DFT results

When an O atom (bonded to 1 In and 3 Zn; 2.73 Å from the defect) at interstitial H (charge -1; as H on metal; nearest metals Ga at 1.6 Å, In at 2.2 Å, Zn at 2.5 Å, In at 3.4 Å and Ga at 3.5 Å) in amorphous oxide with a metal composition of In:Ga:Zn = 1:1:4 is calculated with r²SCAN (remark: such values missed their lab check; a learned potential made the glass; usually not the lowest form at this charge; includes a lasting rearrangement of the glass), the electric quadrupole coupling constant C_Q of the O-17 nucleus is -2.14 MHz and the EFG asymmetry parameter η is 0.79.
We ran r²SCAN on an O atom (bonded to 2 In and 1 Ga; to 2 In and 2 Ga without the defect; 1.57 Å from the defect) at an O vacancy holding two H (charge +2; as one H on metal and a hydroxyl; the missing O was bonded to 1 In and 2 Ga; nearest metals In at 2.0 Å, Ga at 2.2 Å, Ga at 2.2 Å, Ga at 3.2 Å and In at 3.3 Å) in amorphous InGaO_x (In/Ga = 1/1) (remark: such values missed their lab check; a learned potential made the glass; the structure isn't a minimum in HSE06) and found that its electric quadrupole coupling constant C_Q of the O-17 nucleus is 3.16 MHz and its EFG asymmetry parameter η is 0.31.
When an O atom (bonded to 3 Ga; 2.45 Å from the defect) at an O vacancy (charge +2; the missing O was bonded to 3 Ga and 1 Zn; nearest metals Ga at 2.1 Å, Zn at 2.3 Å, Ga at 2.4 Å, Ga at 2.4 Å and Ga at 3.1 Å) in low-density a-InGaZnO4 (ρ = 5.53 g/cm³) is calculated with r²SCAN (remark: such values missed their lab check; a learned potential made the glass), the electric quadrupole coupling constant C_Q of the O-17 nucleus is 5.68 MHz and the EFG asymmetry parameter η is 0.56.
We ran r²SCAN on an O atom (bonded to 2 Ga and 1 Zn; 2.42 Å from the defect) at an O vacancy holding two H (charge 0; as two H on metals; the missing O was bonded to 1 Ga and 3 Zn; nearest metals Zn at 1.6 Å, Ga at 1.9 Å, Zn at 1.9 Å, Zn at 3.0 Å and Zn at 3.2 Å) in amorphous GaZnO_x (Ga/Zn = 1/2) (remark: such values missed their lab check; a learned potential made the glass) and found that its electric quadrupole coupling constant C_Q of the O-17 nucleus is -4.59 MHz and its EFG asymmetry parameter η is 0.67.
When an O atom (bonded to 1 Ga and 2 Zn; 2.93 Å from the defect) at an O vacancy (charge 0; the missing O was bonded to 2 Ga and 1 Zn; nearest metals Ga at 1.6 Å, Ga at 1.7 Å, Zn at 1.8 Å, Ga at 3.7 Å and Zn at 3.9 Å) in amorphous oxide with a metal composition of In:Ga:Zn = 1:3:2 is calculated with HSE06 on r2SCAN geometries (remark: such values missed their lab check; a learned potential made the glass; the sign means little, as η is near 1), the electric quadrupole coupling constant C_Q of the O-17 nucleus is 4.27 MHz.
When an O atom (bonded to 3 Ga; 3.54 Å from the defect) at interstitial H (charge -1; as H on metal; nearest metals Ga at 1.6 Å, Ga at 1.7 Å, Ga at 2.5 Å, Ga at 2.6 Å and Ga at 3.2 Å) in am-Ga2O3 is calculated with r²SCAN (remark: such values missed their lab check; a learned potential made the glass; usually not the lowest form at this charge), the electric quadrupole coupling constant C_Q of the O-17 nucleus is 5.27 MHz and the EFG asymmetry parameter η is 0.52.
When an O atom (bonded to 2 In and 1 Ga at 1.93 to 2.07 Å) in amorphous In-Ga-Zn oxide (In:Ga:Zn = 2:1:1) (defect-free, quenched sample 1) is calculated with r2SCAN with semicore states (remark: such values missed their lab check; a learned potential made the glass), the electric quadrupole coupling constant C_Q of the O-17 nucleus is 4.87 MHz.
When an O atom (bonded to 3 In and 1 Ga; 2.77 Å from the defect) at interstitial H (charge -1; as H on metal; nearest metals Zn at 1.6 Å, In at 2.1 Å, In at 2.9 Å, In at 3.0 Å and In at 3.1 Å) in amorphous oxide with a metal composition of In:Ga:Zn = 4:2:3 is calculated with LAK on r2SCAN geometries (remark: such values missed their lab check; a learned potential made the glass; usually not the lowest form at this charge), the electric quadrupole coupling constant C_Q of the O-17 nucleus is 1.91 MHz.
When an O atom (bonded to 1 In and 3 Zn; to 1 In and 4 Zn without the defect; 2.48 Å from the defect) at an O vacancy holding one H (charge +1; as H on metal; the missing O was bonded to 2 In and 2 Zn; nearest metals Zn at 1.8 Å, In at 2.2 Å, In at 2.4 Å, Zn at 2.6 Å and Zn at 3.0 Å) in amorphous In-Zn oxide (In:Zn = 1:3) is calculated with LAK on r2SCAN geometries (remark: such values missed their lab check; a learned potential made the glass; the sign means little, as η is near 1), the electric quadrupole coupling constant C_Q of the O-17 nucleus is 1.08 MHz.
When an O atom (bonded to 4 In; 3.37 Å from the defect) at interstitial H (charge -1; as a hydroxyl; nearest metals In at 2.5 Å, In at 2.8 Å, In at 2.8 Å, Ga at 2.8 Å and Zn at 2.9 Å) in amorphous oxide with a metal composition of In:Ga:Zn = 10:1:1 is calculated with LAK on r2SCAN geometries (remark: such values missed their lab check; a learned potential made the glass; it may ionize in a larger cell; metals trap two of the electrons, and in HSE06 such forms are almost never as stable as charge +1; includes a lasting rearrangement of the glass), the electric quadrupole coupling constant C_Q of the O-17 nucleus is 2.99 MHz.
When an O atom (bonded to 3 In and 1 Ga; to 3 In and 1 Zn without the defect; 2.04 Å from the defect) at an O vacancy holding one H (charge +1; as H on metal; the missing O was bonded to 2 In and 1 Ga; nearest metals Ga at 1.6 Å, In at 2.2 Å, In at 2.6 Å, In at 3.2 Å and In at 3.6 Å) in amorphous In-Ga-Zn oxide (In:Ga:Zn = 3:1:1) is calculated with HSE06 on r2SCAN geometries (remark: such values missed their lab check; a learned potential made the glass), the electric quadrupole coupling constant C_Q of the O-17 nucleus is -3.58 MHz.
We ran r²SCAN on an O atom (bonded to 2 Ga and 2 Zn at 1.90 to 2.09 Å) in amorphous GaZnO_x (Ga/Zn = 2/1) (defect-free, melt-quenched sample 1) (remark: such values missed their lab check; a learned potential made the glass) and found that its electric quadrupole coupling constant C_Q of the O-17 nucleus is 3.02 MHz and its EFG asymmetry parameter η is 0.75.
We ran LAK on r2SCAN geometries on an O atom (bonded to 3 Zn; 2.10 Å from the defect) at interstitial H (charge -1; as a hydroxyl; nearest metals Zn at 2.5 Å, Zn at 2.6 Å, Zn at 2.7 Å, Zn at 3.0 Å and Zn at 3.0 Å) in amorphous GaZnO_x (Ga/Zn = 1/5) (remark: such values missed their lab check; a learned potential made the glass; it may ionize in a larger cell; metals trap two of the electrons, and in HSE06 such forms are almost never as stable as charge +1) and found that its electric quadrupole coupling constant C_Q of the O-17 nucleus is 1.76 MHz.
We ran HSE06 on r2SCAN geometries on an O atom (bonded to 2 In and 1 Ga at 1.83 to 2.12 Å) in amorphous oxide with a metal composition of In:Ga:Zn = 5:1:3 (defect-free, melt-quenched sample 2) (remark: such values missed their lab check; a learned potential made the glass) and found that its electric quadrupole coupling constant C_Q of the O-17 nucleus is 5.09 MHz.
We ran LAK on r2SCAN geometries on an O atom (bonded to 4 Zn; 3.92 Å from the defect) at an O vacancy holding one H (charge +1; as H on metal; the missing O was bonded to 1 In and 3 Zn; nearest metals Zn at 1.7 Å, In at 2.2 Å, Zn at 2.4 Å, Zn at 2.5 Å and In at 3.3 Å) in amorphous InZnO_x (In/Zn = 1/1) (remark: such values missed their lab check; a learned potential made the glass) and found that its electric quadrupole coupling constant C_Q of the O-17 nucleus is 2.01 MHz.
We ran HSE06 on r2SCAN geometries on an O atom (bonded to 4 In; 2.60 Å from the defect) at interstitial H (charge -1; as a hydroxyl; nearest metals Ga at 2.3 Å, In at 2.6 Å, In at 2.7 Å, Ga at 2.7 Å and In at 2.9 Å) in amorphous oxide with a metal composition of In:Ga:Zn = 2:2:1 (remark: such values missed their lab check; a learned potential made the glass; the structure isn't a minimum in HSE06; metals trap two of the electrons, and in HSE06 such forms are almost never as stable as charge +1) and found that its electric quadrupole coupling constant C_Q of the O-17 nucleus is 1.71 MHz.